| Compound | System | Functional | Remark | Adsorption free energy in the harmonic approximation at 200 °C and 10 Pa [eV] | Adsorption free energy in the harmonic approximation at 300 °C and 10 Pa [eV] | Adsorption free energy in the harmonic approximation at 400 °C and 10 Pa [eV] |
|---|---|---|---|---|---|---|
| Al(C2H5)2(EtCp) adsorbed on Al/Ru-terminated RuAl(110) | - | r2SCAN+rVV10//rev-vdW-DF2 | the same calculation in rev-vdW-DF2 missed its lab check on binding energies; an adsorbate's ring lies on the surface, and has nearly left its metal; the slab's lower magnetic state isn't used | -2.10 | -1.74 | -1.38 |
| Al(Me-amd)Cl2 adsorbed on Al-terminated NiAl(100) | Me-amd: N,N'-dimethylacetamidinate | RPBE//rev-vdW-DF2 | the same calculation in rev-vdW-DF2 missed its lab check on binding energies | 0.20 | 0.56 | 0.92 |
| CHCOH/Ir(100) adsorption system | - | r2SCAN+rVV10//rev-vdW-DF2 | the same calculation in rev-vdW-DF2 missed its lab check on binding energies | -3.36 | -3.07 | -2.79 |
| Cu(Me-amd) adsorbed on Al/Cu-terminated η2-CuAl(001) (axes b < c < a) | Me-amd: N,N'-dimethylacetamidinate | rev-vdW-DF2 | this method missed its lab check on binding energies | -2.89 | -2.57 | -2.25 |
| CH3NC(CH3)NCH2 adsorbate on Ni2Al3(10-11), Al-terminated | - | RPBE//rev-vdW-DF2 | the same calculation in rev-vdW-DF2 missed its lab check on binding energies | -1.39 | -1.08 | -0.77 |
| Ni(dmap)2 adsorbed on Ni/Si-terminated NiSi(010) (axes b < a < c) | dmap: 1-dimethylamino-2-propoxide | r2SCAN+rVV10//rev-vdW-DF2 | the same calculation in rev-vdW-DF2 missed its lab check on binding energies; some starts fell apart, so it may be short-lived | -2.64 | -2.37 | -2.09 |
| CpH adsorbed on Al-terminated D023-ZrAl3(110) | - | optB88-vdW//rev-vdW-DF2 | the same calculation in rev-vdW-DF2 missed its lab check on binding energies | 0.07 | 0.34 | 0.60 |
| MoH2Cp2 adsorbed on Mo/Si-terminated tetragonal MoSi2(110) | - | RPBE//rev-vdW-DF2 | the same calculation in rev-vdW-DF2 missed its lab check on binding energies | 0.48 | 0.75 | 1.02 |